We ran optB88-vdW//rev-vdW-DF2 on the bond scission of adsorbed WOCl₄ that gives WOCl₃* and Cl* on tungsten (110) (remark: the same calculation in rev-vdW-DF2 missed its lab check; it probably has a faster way to split; no saddle, as the path falls straight to the products; the top lies below the separated reactants or products) and found that its energy of the proposed path's top above the adsorbed reactant is -0.02 eV and its energy of the proposed path's top relative to the gas-phase reactant is -4.67 eV.
We ran RPBE on Si substituting for Cu at the metastable form of the coincidence interface of Al-terminated θ-CuAl2(001) with Ta-terminated WC-type TaN(0001) (one solute atom per 1.08 nm², matched at 3:15 surface cells, rotated by 15°, TaN strained by 0.1% and -3.7%) (remark: not checked against measurements; an idealized interface, with no sites tried inside the TaN; the clean interface may be only metastable) and found that its segregation energy from a substitutional site in bulk CuAl2 (negative if bound) (most stable site) is -1.05 eV.
We ran ωB97M-V//ωB97X-D3(BJ) on the gas-phase abstraction Ru(PhEt)(chd) + OH → Ru(cyclo[CH2CHCHCHCHCH])(PhEt) + H2O (PhEt: ethylbenzene, chd: 1,3-cyclohexadiene) (remark: this method missed its lab check on transition metals' reaction enthalpies) and found that its reaction enthalpy at 298 K is -134.9 kJ/mol, its Gibbs energy of reaction at 100 °C and 1 bar is -141.5 kJ/mol, its Gibbs energy of reaction at 200 °C and 1 bar is -143.3 kJ/mol, its Gibbs energy of reaction at 300 °C and 1 bar is -145.2 kJ/mol and its Gibbs energy of reaction at 400 °C and 1 bar is -147.1 kJ/mol.
We ran ωB97X-D3(BJ) on gaseous BMe2(StBu)⁺ (doublet, cation of: (tert-butanethiolato)dimethylborane) and found that its zero-point energy is 5.465 eV.
When the reaction phenol → OPh* + H* (by O-H scission) on bare Cu(111) surface (supercell area 0.88 nm², p_gas = 10 Pa) is calculated with transition-state theory on rev-vdW-DF2//r2SCAN+rVV10 (remark: this method missed its lab check on sticking probabilities), the Arrhenius activation energy of the reaction from the adsorbed state (250 °C) is 0.67 eV, the log10 of the rate constant of the reaction from the adsorbed state in s⁻¹ (250 °C) is 5.6, the log10 of the reverse rate constant in s⁻¹ (250 °C) is 6.9 and the log10 of the reaction probability per collision (250 °C) is -5.3.
We ran vdW-DF2 on acetylacetone (enol) adsorbed on Mo(110), with half a layer of O in threefold hollows (2×1) (coverage 0.89 per nm², reacted: split into C5H7O2 (on Mo) and H (on Mo), 1 O-H bond opened) (remark: not checked against measurements; other products may be lower) and found that its reactive adsorption energy from the gas (negative if exothermic) is -1.93 eV.
When O_i in a-In-Zn-O (In:Zn = 5:1) (site that forms a peroxide in charge state 0, with O–In bond lengths of 2.12 and 2.19 Å for one O and 2.18 and 2.42 Å for the other, EF at the CBM, referenced to ½O₂) is calculated with DD-PBE0 (remark: a learned potential made the glass; not checked against measurements, and a related check on crystals missed; a single hole may be bound too weakly; one site in one model), the formation energy (charge -1) is 0.75 eV.
We ran HSE06-D3(BJ)//r2SCAN+rVV10 on the reaction NH3(g) → NH2* + H* (dissociative adsorption) at the two atoms of one dimer (bare Ge and bare Ge) on 2×1 reconstruction of the clean Si(001) surface (periodic surface cell, 2.36 nm²) (remark: r2SCAN+rVV10 missed its lab check on barriers) and found that its transition-state energy (relative to the separated reactants) is 0.22 eV and its reverse barrier is 1.22 eV.